First-principles data

cubic InMoHf₂ (#225), (111) surface
functional: r2SCAN
specific surface energy: 2.03 J m-2

hexagonal Y₄TlS₃ (#194), (10-16) surface
functional: r2SCAN
vacuum work function: 3.13 eV

tetragonal Fe₉LaSi₄ (#140), (001) surface
functional: r2SCAN
specific surface energy: 1.81 J m-2

tetragonal AgCoHf₄ (#123)
functional: r2SCAN
volume per atom: 19.1 Å³/atom

C14 Fe₂Ti
functional: r2SCAN
mass density: 6.64 g/cm3
energy relative to competing phases: 7 meV/atom
cohesive energy E_c: 4.88 eV atom⁻¹
total DOS at the Fermi energy: 0.51 per eV per atom

orthorhombic Rh₅NiTi₂ (#55)
functional: r2SCAN
net spin moment: 0.00 Bohr magnetons per atom

monoclinic MoCu₂O₅ (#12)
functional: r2SCAN+U+rVV10
mass density: 4.82 g/cm3
energy relative to competing phases: 53 meV/atom

cubic ScLi₄F₇ (#216), (110) surface
functional: r2SCAN
specific surface energy: 0.50 J m-2

orthorhombic MnBaF₅ (#19)
functional: the RPA on the spins' coupling (on r2SCAN+U's orbitals)
remark: too small to rank the orders
RPA energy difference ΔE = E(AFM) − E(FM): -1 meV per magnetic atom

cubic ZnPd₇ (#225)
functional: r2SCAN
formation enthalpy: -0.17 eV atom⁻¹

cubic SnTi₃ (#221), (111) surface
functional: r2SCAN
specific surface energy: 1.45 J m-2

tetragonal Ba₄SbAsO (#107)
functional: r2SCAN+rVV10
formation enthalpy: -1.81 eV atom⁻¹

monoclinic Ni₂Te₃O₈ (#15)
functional: r2SCAN+U
volume per atom: 14.2 Å³/atom

tetragonal CaLiH (#129), (110) surface
functional: r2SCAN
vacuum work function: 2.94 eV

tetragonal In₂CdGeN₄ (#121)
functional: r2SCAN
electronic part of the relative permittivity at the r²SCAN level: 7.73

cubic Bi₄Cu₃La₃ (#220)
functional: r2SCAN
mass density: 9.36 g/cm3
energy relative to competing phases: 23 meV/atom
cohesive energy E_c: 4.02 eV atom⁻¹

Nd2Co2Ga (Immm)
functional: r2SCAN
remark: 4f moments left out
net spin moment: 0.48 Bohr magnetons per atom

tetragonal ZnHg₃Te₄ (#121)
functional: r2SCANh
calculated smallest valence-to-conduction band separation at the same k-point: 0.46 eV
mass density: 7.34 g/cm3
energy relative to competing phases: 5 meV/atom

inverse perovskite InLa₃N
functional: r2SCAN
bulk modulus B_0: 70 GPa

monoclinic Ga₃CuP₂Se₂ (#5)
functional: r2SCAN
G-modulus: 42 GPa
Young's modulus: 107 GPa

orthorhombic Au₃PTe₄ (#31)
functional: r2SCAN+rVV10
formation enthalpy: 0.11 eV atom⁻¹

hexagonal AlCuY (#189), (10-10) surface
functional: r2SCAN
vacuum work function: 3.09 eV

rhombohedral DyTlS₂ (#166)
functional: r2SCAN+rVV10
mass density: 6.97 g/cm3
energy relative to competing phases: -37 meV/atom

triclinic silver(II) hexafluoroantimonate (AgSb₂F₁₂) (#2)
functional: r2SCAN+rVV10
mass density: 4.69 g/cm3
energy relative to competing phases: -20 meV/atom
cohesive energy E_c: 3.52 eV atom⁻¹